Si DB (back-bond neighbors: 1 Ge, 1 O, 1 Si) near the SiO$_2$/strained Si$_{0.5}$Ge$_{0.5}$(001) interface (in-plane lattice constant of Si), within Si$_{0.5}$Ge$_{0.5}$, 0.7 Å from interface no. 2; TASK (remark: one site in one model; one charge is only metastable; the same calculation in HSE06 failed its lab check on Si and SiC); defect transition level (+1/0) above E$_V$ of Si$_{0.5}$Ge$_{0.5}$ -0.09 eV; defect transition level (0/-1) above E$_V$ of Si$_{0.5}$Ge$_{0.5}$ 0.89 eV